Nb3GeC2 (space group P6_3/mmc); r2SCAN; net magnetic moment μ 0.0 μB per atom
HgMo4S8 (space group Cmc21); r2SCAN; theoretical band gap 1.0 eV
CsTaN2 (301) surface (space group I-42d); r2SCAN; surface energy γ 1.6 J/m^2
Ca2LaMg2Ge2O8(AsO4) (space group Ibca); HSE06; theoretical band gap 5.0 eV
HfIn (010) surface (space group Cmcm); PBEsol; workfunction 4.6 eV
CsLuAu2Sb2 (0001) surface (space group P6_3/mmc), another cut; PBEsol; surface energy γ 0.5 J/m^2
tetradymite (Bi2Te2S), H in an interstitial position; r2SCAN+rVV10, against HSE06's band edges; defect formation energy of interstitial hydrogen in the +1 charge state for EF at the top of the valence band 1.00 eV
GaHfSe3 (space group P6_3/mmc); r2SCAN+rVV10; surface V_Se formation energy 4.08 eV
YHfAu6 (120) surface (space group P2_1/m); the study of adsorption in HSE06+D4 (starting from r2SCAN's structures); ΔE_ads of O (HSE06-D4) -0.89 eV
K2WO(O2)F4 (space group Cmc2_1); r2SCAN+rVV10; G 8 GPa; modulus of elasticity 22 GPa
Ca3MoO6 (space group P21/c), (110) surface; r2SCAN; surface energy γ 1.1 J/m^2
NaTmZrSe4 (space group P2/c); r2SCAN+rVV10; atomic volume 26 Å³/atom
TaWGe (11-21) surface (space group P-62m); r2SCAN; r²SCAN adsorption energy E_ads of molecularly adsorbed CH4 -0.35 eV
Ta5VS4 (space group Aem2); r2SCAN; net magnetic moment μ 0.0 μB per atom
YAsTe (space group Pnma); HSE06; theoretical minimum vertical gap between the valence and conduction bands 0.60 eV; bandgap calculated with spin–orbit coupling (SOC) 0.53 eV
Ti2Re (10-10) surface (space group P-3m1); r2SCAN; surface energy γ 2.6 J/m^2
ZnAl (space group R-3m); r2SCAN; atomic volume 15 Å³/atom
Sr2BeZn3P4 (space group P-3m1); r2SCAN; ρ_calc 4.24 g/cm3; signed distance to the hull of all other phases (positive above) 25 meV atom⁻¹; cohesive energy 3.35 eV/atom
RuIn2Sn (space group P42/mnm); r2SCAN; formation energy -0.1 eV/atom
SiO2 (space group C2/m); HSE06; theoretical band gap 7.5 eV; vs experiment: SiO2 (quartz, P3121): band gap 9.0 eV (approximate)
HfGe7Se16 (space group P-4), (100) surface; r2SCAN+rVV10; surface energy γ 0.5 J/m^2
BiIrMo3O12 (space group R-3); r2SCAN; net magnetic moment μ 0.0 μB per atom
tantalum pentoxide (001) surface (space group C2/m); r2SCAN+rVV10; surface energy γ 1.2 J/m^2
AlSbO3 (space group R-3); HSE06+D3; atomic volume 13 Å³/atom
vanadium pentoxide (001) surface (space group C2/m); r2SCAN+rVV10; ionization potential (semilocal DFT) 9.58 eV; χ (semilocal DFT) 7.17 eV; vs experiment: V2O5 (Pmmn): electron affinity 6.46 eV
LiTl8YCu6F24 (space group Pm-3); PBEsol; G 24 GPa; modulus of elasticity 62 GPa
GeSi (space group R-3m); r2SCAN; atomic volume 21 Å³/atom
Y18FeMo5O36 (space group P-3); r2SCAN+U; modulus of elasticity 162 GPa
La9Pt26B10 (space group I4/mmm); r2SCAN; G 57 GPa; modulus of elasticity 152 GPa
ZnBeSe2 (space group Pna2_1); r2SCAN; ρ_calc 4.88 g/cm3; signed distance to the hull of all other phases (positive above) 13 meV atom⁻¹; cohesive energy 3.46 eV/atom
Sr6Mn2TiGe3O18 (space group P4mm); r2SCAN; theoretical band gap 0.8 eV
RbHf2Ta5Bi (space group P4/nmm), no spin; r2SCAN+rVV10; formation energy -0.1 eV/atom